[PBEsol] AuFe₄Hf₅ (space group P4/mmm), lattice parameters set to Ti₅Fe₄Au values: density of states within about 0.2 eV of the Fermi level = 0.446 states/eV per atom
[PBEsol] MnP-type VS, biaxially strained by -2.4% in the (010) plane: density of states within about 0.2 eV of the Fermi level = 0.853 states/eV per atom, energy relative to the unstrained cell = 16.56 meV/atom, mean in-plane stress, positive in tension = -8.488 GPa
[PBEsol] ordered Ta₀.₂₅Nb₀.₇₅As₀.₅P₀.₅ (space group C2), (001) plane strained biaxially by +4.5%, remaining dimensions unchanged: density of states within about 0.2 eV of the Fermi level = 0.189 states/eV per atom, energy relative to the unstrained cell = 84.89 meV/atom, mean in-plane stress, positive in tension = 16.77 GPa
[r2SCAN+D3(BJ)] ScSi2 (space group I41/amd): density of states within about 0.2 eV of the Fermi level = 0.373 states/eV per atom
[HSE06] CoV₃ (space group Pm3̄n), (110) plane strained biaxially by +2%, remaining dimensions unchanged: density of states within about 0.2 eV of the Fermi level = 0.346 states/eV per atom, energy relative to the unstrained cell = 16.03 meV/atom, mean in-plane stress, positive in tension = 10.26 GPa
[LDA] Sn₂CuBa (space group Cmcm): density of states within about 0.2 eV of the Fermi level = 0.442 states/eV per atom
[r2SCAN] Bi₂Cd (space group P3̄m1): density of states within about 0.2 eV of the Fermi level = 0.452 states/eV per atom, mean Fermi velocity = 7.510 10⁵ m/s
[PBEsol+D3(BJ)] Hf2NbMo3 (space group R-3m), -1% biaxial strain in the (0001) plane: density of states within about 0.2 eV of the Fermi level = 0.581 states/eV per atom, energy relative to the unstrained cell = 3.811 meV/atom, mean in-plane stress, positive in tension = -3.507 GPa
[PBEsol] PdCoY₂C (space group P4/mmm), biaxially strained by -1% in the (001) plane: density of states within about 0.2 eV of the Fermi level = 0.483 states/eV per atom, energy relative to the unstrained cell = 3.183 meV/atom, mean in-plane stress, positive in tension = -2.901 GPa
[r2SCAN] Li₈Ni (space group I4/mmm): density of states within about 0.2 eV of the Fermi level = 0.421 states/eV per atom
[HSEsol] Fe5Pt4Co (space group P4/mmm): density of states within about 0.2 eV of the Fermi level = 0.379 states/eV per atom, spin polarisation near the Fermi level = -49.72 %, largest spin moment on one atom = 3.503 μB
[SOGGA] Al₄AuNi₂ (space group R3̄m), lattice parameters set to Ni₂CuAl₄ values: density of states within about 0.2 eV of the Fermi level = 0.452 states/eV per atom
[PBEsol] AlRh₂W (space group P4/mmm), biaxially strained by -1% in the (100) plane: density of states within about 0.2 eV of the Fermi level = 0.300 states/eV per atom, mean Fermi velocity = 6.156 10⁵ m/s, energy relative to the unstrained cell = 4.651 meV/atom, mean in-plane stress, positive in tension = -5.437 GPa
[PBEsol] Nb8Ti (space group I4/mmm), -3.6% biaxial strain in the (100) plane, other dimensions held: density of states within about 0.2 eV of the Fermi level = 1.445 states/eV per atom, energy relative to the unstrained cell = 59.08 meV/atom, mean in-plane stress, positive in tension = -16.46 GPa
[PBEsol] AuCa₂Ge₂ (space group C2/m): density of states within about 0.2 eV of the Fermi level = 0.296 states/eV per atom
[mBEEF] Ag₂TaHf₅ (space group P4̄m2), +2.4% [001] uniaxial strain: density of states within about 0.2 eV of the Fermi level = 0.922 states/eV per atom
[optB88-vdW] TaP (space group Fm-3m): density of states within about 0.2 eV of the Fermi level = 0.701 states/eV per atom, mean Fermi velocity = 7.285 10⁵ m/s
[PBEsol] TlSnBi (space group R3m): density of states within about 0.2 eV of the Fermi level = 0.383 states/eV per atom, mean Fermi velocity = 6.691 10⁵ m/s
[r2SCAN] Cu₃AsTe₄ (space group I4̄2m), [110], [001] shear strain component = +3%: density of states within about 0.2 eV of the Fermi level = 0.330 states/eV per atom, energy relative to the unstrained cell = 2.211 meV/atom, shear stress = 0.879 GPa
[r2SCAN] WP₂ (space group Cmc2₁): density of states within about 0.2 eV of the Fermi level = 0.167 states/eV per atom
[optB88-vdW] fcc Cu: density of states within about 0.2 eV of the Fermi level = 0.287 states/eV per atom, mean Fermi velocity = 11.47 10⁵ m/s, shear modulus (Hill average) = 57.89 GPa, Young's modulus (Hill average) = 154.9 GPa, elastic constant C11 = 199.5 GPa, elastic constant C12 = 139.7 GPa [measured: shear modulus = 45.5 GPa (polycrystal, 293 K), Young's modulus = 117 GPa (fcc), C11 = 168.4 GPa (fcc), C12 = 122 GPa (fcc)]
[LDA] NiZrTiSi₃ (space group Amm2): density of states within about 0.2 eV of the Fermi level = 0.577 states/eV per atom
[LDA] Zr₄HfN₄ (space group I4/m): density of states within about 0.2 eV of the Fermi level = 0.441 states/eV per atom
[HSE06] GaCrMoC (space group P3̄m1): density of states within about 0.2 eV of the Fermi level = 0.371 states/eV per atom
[HSE06] MoVSiC₃ (space group P3m1): density of states within about 0.2 eV of the Fermi level = 0.313 states/eV per atom
[PBEsol] Ni₂Pt₂Co₃Fe (space group P4̄m2), under 4 GPa: density of states within about 0.2 eV of the Fermi level = 0.921 states/eV per atom, spin polarisation near the Fermi level = -59.45 %, largest spin moment on one atom = 2.848 μB
[PBEsol] TiMnFePt (space group Pmmm): density of states within about 0.2 eV of the Fermi level = 0.768 states/eV per atom, mean Fermi velocity = 2.719 10⁵ m/s, spin polarisation near the Fermi level = -20.45 %, largest spin moment on one atom = 2.971 μB, magnetocrystalline anisotropy (positive for an easy axis) = 0.275 meV/atom, magnetocrystalline anisotropy per volume (positive for an easy axis) = 3.317 MJ/m³
[BEEF-vdW] Sc₅AsBi₄ (space group Immm): density of states within about 0.2 eV of the Fermi level = 0.215 states/eV per atom
[HISS] Co₄FeTa (space group F4̄3m): density of states within about 0.2 eV of the Fermi level = 0.264 states/eV per atom, spin polarisation near the Fermi level = -0.06 %, largest spin moment on one atom = 3.346 μB
[PBEsol] Co2TiCu2 (space group R-3m): density of states within about 0.2 eV of the Fermi level = 0.976 states/eV per atom, spin polarisation near the Fermi level = -6.13 %, largest spin moment on one atom = 0.161 μB
[rev-vdW-DF2] SnWSSe₃ (space group Cm): density of states within about 0.2 eV of the Fermi level = 0.313 states/eV per atom
[r2SCAN] AlCo₅ (space group P4/mmm), lattice parameters set to Pt₅Al values: density of states within about 0.2 eV of the Fermi level = 0.777 states/eV per atom, spin polarisation near the Fermi level = -55.52 %, largest spin moment on one atom = 2.067 μB